DFT results

HSE06 ΔSCF on r²SCAN+rVV10 geometries predicts that a surface O atom (bonded to H and 3 Zn; 1.7 Å below the adsorbate-free surface's top heavy atom) beside reacted HF (split into F (on Zn) and H (on O)) on fluorinated wurtzite ZnO(10-10), with 11.9 F per nm² (coverage 0.75 per nm²) (remark: its lab check passed, but had no case like this; the surface is metastable, as it has a lower form; other products may be lower) has an O 1s core-level binding energy (CLBE, from the surface's pre-adsorption vacuum level, aligned to one measured peak) of 539.75 eV and an O 1s binding energy shift relative to the substrate peak of 2.50 eV. PBEsol on HSE06 geometries predicts that a substitutional iridium impurity at the zirconium site in monoclinic zirconia (charge +2, spin 3/2, about C1 symmetry, nucleus: Ir with 6 O at 1.87 to 2.01 Å, part of the defect and with the most spin) has a net unpaired spin inside the atomic Voronoi polyhedron of 1.434 electrons. r²SCAN+rVV10 predicts that the reaction Ge-Se + CH3OH → Ge-OCH3 + H-Se of one molecule with one Ge-Se bond in GeSe with an amorphous structure (single representative bond, d(Ge–Se) = 2.42 Å, ∠Ge–Se–Ge = 93°, attacked Ge bonded to 3 Se + 1 Ge, leaving Se to 2 Ge) (remark: a learned potential made the glass; other bonds change too) has a zero-point energy correction to the reaction energy (relative to the free gas and the empty glass) of -0.04 eV. optB88-vdW//rev-vdW-DF2 predicts that the reaction Hf(MeCp)2(NH2)* + H* → Hf(MeCp)(NH2)* + MeCpH* on Hf/N-terminated HfN(100) (MeCpH: 1-methylcyclopentadiene) (remark: this method puts whole depositions too far uphill) has a reaction energy at infinite separation of the adsorbed species of 0.07 eV.